Y2AuMg (Fm-3m), -1% biaxial strain in the (111) plane by WC => DOS within ~0.2 eV of E_F 0.860 states/eV per atom, average band velocity magnitude at E_F 3.308 10⁵ m/s
Ti2Fe2Ir2SnAl (P-4m2), -3% uniaxial strain along [110] by PBEsol+SOC => DOS within ~0.2 eV of E_F 0.346 states/eV per atom, largest local magnetic moment (spin contribution) 0.590 Bohr magnetons, largest absolute orbital contribution to an atom's magnetic moment 0.006 Bohr magnetons
Cs₂CrBr₆ (Fm3̄m) by r2SCAN+SOC => DOS within ~0.2 eV of E_F 1.425 states/eV per atom, largest local magnetic moment (spin contribution) 2.916 Bohr magnetons, largest absolute orbital contribution to an atom's magnetic moment 0.035 Bohr magnetons
Ni₃AgSb₂Bi (Cm), [001] axis strained uniaxially by -0.75% by DFT (PBEsol) => DOS within ~0.2 eV of E_F 0.446 states/eV per atom, energy difference ΔE with respect to the unstrained lattice 0.320 meV/atom, uniaxial stress (tension positive) -0.855 GPa
TaNiGe (P4/nmm) by DFT (r2SCAN) => DOS within ~0.2 eV of E_F 0.755 states/eV per atom
δ′-NbN (P63/mmc) by rev-vdW-DF2 => DOS within ~0.2 eV of E_F 0.204 states/eV per atom, average band velocity magnitude at E_F 4.401 10⁵ m/s
LaZr₂Pd₂ (I4/mmm) by vdW-DF => DOS within ~0.2 eV of E_F 0.837 states/eV per atom
Pt₇Si (Fm3̄m) by OFR2 => DOS within ~0.2 eV of E_F 1.053 states/eV per atom
Sr2Pt4Ga3Al (P-4m2) by DFT (PBEsol) => DOS within ~0.2 eV of E_F 0.491 states/eV per atom
Ti₃Ru₃Si₂Ge (P6̄) by DFT (LDA) => DOS within ~0.2 eV of E_F 0.681 states/eV per atom
Ti₂MnIn (P4/mmm), P = 8 GPa by hybrid DFT (HSE06) => DOS within ~0.2 eV of E_F 0.223 states/eV per atom, average band velocity magnitude at E_F 4.076 10⁵ m/s
Nb₂Mn₃Al (Cmmm) by DFT (PBEsol) => DOS within ~0.2 eV of E_F 0.799 states/eV per atom, spin polarisation of the electronic states near the Fermi level -67.71 %, largest local magnetic moment (spin contribution) 0.759 Bohr magnetons
Cd₂PbSiBi₄ (I4̄2m) by DFT (LDA) => DOS within ~0.2 eV of E_F 0.362 states/eV per atom
NdPd₂Pb₂ (I4/mmm) by DFT (r2SCAN) (remark: not the ground state; doubtful) => DOS within ~0.2 eV of E_F 1.048 states/eV per atom, spin polarisation of the electronic states near the Fermi level 43.45 %
Sr₄Zn (I4/mmm), +1.2% biaxial strain parallel to (100) by DFT (r2SCAN) => DOS within ~0.2 eV of E_F 1.004 states/eV per atom, energy difference ΔE with respect to the unstrained lattice 1.833 meV/atom, mean in-plane stress σ_∥ (positive = tensile) 0.497 GPa
MgPt₅Pd₂ (I4/mmm) by DFT (PBEsol) => DOS within ~0.2 eV of E_F 1.016 states/eV per atom
Mo₂Co₃Ni₃ (P6̄m2) by DFT (PBEsol) => DOS within ~0.2 eV of E_F 0.944 states/eV per atom
PbGe₃ (P4̄m2), lattice fixed to that of SnGe₃ by hybrid DFT (HSE06) => DOS within ~0.2 eV of E_F 0.021 states/eV per atom
BaSrNiSbO₆ (F4̄3m), +1% biaxial strain parallel to (001) by DFT (PBEsol) (remark: doubtful: the average over energy may be far from the value at the Fermi level itself, and can even change the other way) => DOS within ~0.2 eV of E_F 0.199 states/eV per atom
Ga₅N₂P₂Sb (I4̄m2) by mBEEF (remark: doubtful) => DOS within ~0.2 eV of E_F 0.120 states/eV per atom
Fe2In3 (P-3m1), +2% biaxial strain in the (0001) plane by DFT (PBEsol) => DOS within ~0.2 eV of E_F 0.479 states/eV per atom, spin polarisation of the electronic states near the Fermi level -43.46 %, largest local magnetic moment (spin contribution) 2.331 Bohr magnetons, energy difference ΔE with respect to the unstrained lattice 8.776 meV/atom, mean in-plane stress σ_∥ (positive = tensile) 4.007 GPa
Pd3Al (Cmmm), on the lattice of Ni3Al by HSE03 => DOS within ~0.2 eV of E_F 0.270 states/eV per atom
BaRhSO₆ (P312), sheared by +0.75% between the [0001] and [112̄0] axes by AM05 => DOS within ~0.2 eV of E_F 0.666 states/eV per atom, largest local magnetic moment (spin contribution) 0.002 Bohr magnetons
Mg₇Tl (P6̄m2) by vdW-DF2 => DOS within ~0.2 eV of E_F 0.424 states/eV per atom
Fe₆CN₂ (P3̄1m), P = 10 GPa by rSCAN => DOS within ~0.2 eV of E_F 0.909 states/eV per atom, spin polarisation of the electronic states near the Fermi level -33.89 %, largest local magnetic moment (spin contribution) 1.905 Bohr magnetons
Ag₅Au₂ (I4/mmm), +2% biaxial strain parallel to (100) by r2SCAN+D3(BJ) (remark: doubtful: the k-mesh, or the interpolation on it, may be too coarse) => DOS within ~0.2 eV of E_F 0.236 states/eV per atom
BePb₃S₄ (P4̄3m), lattice fixed to that of BeCd₃S₄ by TPSS => DOS within ~0.2 eV of E_F 0.250 states/eV per atom
MgHf₄N₅ (Immm), lattice fixed to that of MgTi₄N₅ by DFT (PBEsol) => DOS within ~0.2 eV of E_F 0.182 states/eV per atom, Voigt–Reuss–Hill shear modulus 273.3 GPa, polycrystalline Young's modulus (Hill) 695.7 GPa, ν_H 0.273, polycrystalline longitudinal sound velocity 7.812 km s⁻¹, polycrystalline shear wave velocity 4.365 km s⁻¹
Fe₅Sn (C2/m), spin-polarized, FM by DFT (r2SCAN) => DOS within ~0.2 eV of E_F 0.454 states/eV per atom, spin polarisation of the electronic states near the Fermi level -26.57 %, largest local magnetic moment (spin contribution) 2.754 Bohr magnetons
LuPo (Fm-3m) by hybrid DFT (HSE06) => DOS within ~0.2 eV of E_F 0.548 states/eV per atom, average band velocity magnitude at E_F 8.957 10⁵ m/s
rock-salt HgSe (Fm3̄m), P = 3 GPa by DFT (r2SCAN) => DOS within ~0.2 eV of E_F 0.482 states/eV per atom, average band velocity magnitude at E_F 6.475 10⁵ m/s
Ir3Mg4 (R-3m) by MGGAC => DOS within ~0.2 eV of E_F 0.724 states/eV per atom